{"formula": "Sr2SnO2Se2", "sg": "C2/m", "xc": "DFT-PBEsol", "mean atomic volume [Å^3/atom]": 21.1}
{"formula": "SnTiGe2Te2", "sg": "P4mm", "case": "+1.2% uniaxial strain along [001]", "xc": "DFT-PBEsol", "unit-cell parameter a [Å]": 3.822, "cell length c [Å]": 9.027, "density ρ [g/cc]": 7.142, "mean NN distance [Å]": 2.863, "d_min(Sn–first shell) [Å]": 3.022, "d_max from Sn to its first coordination shell [Å]": 3.114}
{"formula": "In2AlGaTeSe3", "sg": "Cm", "xc": "DFT (LDA)", "mean atomic volume [Å^3/atom]": 26.0}
{"formula": "AlB4N5", "sg": "I-4", "case": "at 8 GPa", "xc": "DFT-r2SCAN", "mean atomic volume [Å^3/atom]": 6.6}
{"formula": "anticotunnite dilithium sulfide", "case": "(100) biaxial strain, ε = -1.5%", "xc": "DFT-HSE06", "calculated minimum direct band gap [eV]": 5.149}
{"formula": "Ca2Zn3O5", "sg": "R3m", "xc": "DFT (LDA)", "mean atomic volume [Å^3/atom]": 13.5}
{"formula": "M'-yttrium orthotantalate", "sg": "P2/c", "case": "(010) biaxial strain, ε = -1%", "xc": "HSE06+BSE", "binding energy of the first direct exciton [eV]": 1.114, "excitation energy of the lowest-lying bright excitonic state [eV]": 5.479, "BSE refractive index at 589 nm": 2.187}
{"formula": "Sn3SiGe4", "sg": "Amm2", "xc": "DFT-HSE06", "remark": "without LO-TO splitting", "maximum zone-center phonon frequency (no LO-TO splitting) [1/cm]": 351}